Calculated properties

Task: estimate the HSE06 result for La2SrO4 [Pnma].
Answer: calculated VBM–CBM gap 4.71 eV

Task: estimate the r2SCAN+rVV10 result for InCsTe2 [I4/mcm].
Answer: calculated VBM–CBM gap 1.49 eV
When it is measured, the band gap is 2.16 eV.

Q: What does HSE06 give for LiO2 [Cccm]?
A: The calculated VBM–CBM gap is 2.46 eV.

Q: What does HSE06 give for WCoYO6 [Pna2_1]?
A: The calculated VBM–CBM gap is 3.19 eV.